AlSbO$_{4}$ (aluminum antimonate) in Pnc2, no. 30
functional: r2SCAN meta-GGA
bulk modulus: 222 GPa

CsYCdTe$_{3}$ in Cmcm, no. 63
functional: r2SCAN+rVV10
electron effective mass: 0.60 m_e

Mg$_{2}$FeSbO$_{6}$ in P2$_{1}$/m, no. 11
functional: r2SCAN+U
electrons per atom (filled shells, Fe 3d): 5.6
band centre from the valence band top (filled shells, Fe 3d): -5.58 eV
electrons per atom (filled shells, Sb 5s): 0.7
band centre from the valence band top (filled shells, Sb 5s): -8.56 eV
electrons per atom (filled shells, Sb 5p): 1.1
band centre from the valence band top (filled shells, Sb 5p): -5.26 eV

Mg$_{2}$MnBr$_{6}$ in P$\bar{3}$1m, no. 162
functional: r2SCAN+U+rVV10
Curie Weiss temperature: -3.0 K

Ti$_{5}$NbRh$_{2}$ in I4/mmm, no. 139
functional: r2SCAN meta-GGA
elastic constant (C11): 263 GPa
elastic constant (C12): 106 GPa
elastic constant (C13): 114 GPa
elastic constant (C33): 254 GPa
elastic constant (C44): 57.1 GPa
elastic constant (C66): 48.8 GPa

BaLa$_{2}$In$_{2}$S$_{7}$ in Pbam, no. 55
functional: r2SCAN meta-GGA
distance to the next valence band: 0.02 eV

Zn2SiS4 in I-42m
functional: HSE06 hybrid DFT
computed band gap: 4.11 eV

CdThI6 in P-31m
functional: r2SCAN+rVV10
volume: 42.8 Å³/atom

Mg$_{2}$AlSn in I4/mmm, no. 139
functional: r2SCAN meta-GGA
nearest neighbours (Mg–Al): 3.09 Å
nearest neighbours (Mg–Sn): 3.09 Å

Na$_{3}$Rh$_{3}$PuS$_{8}$ in R$\bar{3}$m, no. 166
functional: r2SCAN meta-GGA
hole mass (in the ab plane): 7.4 m_e
hole mass (along c): 15 m_e

VMoB2 in Amm2
functional: r2SCAN meta-GGA
resistivity times mean free path along worst axis: 11.0 ×10⁻¹⁶ Ω m²

RbLiZnPo$_{2}$ in I$\bar{4}$m2, no. 119
functional: r2SCAN+rVV10 shifted to the HSE06 gap
refractive index at 589 nm (across c): 3.04
refractive index at 589 nm (along c): 2.96